Compound	Space group	Case	Theory	Average Mössbauer isomer shift with respect to α-iron [mm/s]
C15H8Cl2Fe2O7	P-1	57Fe nuclear gamma resonance (NGR) spectrum	r²SCAN+rVV10	-0.18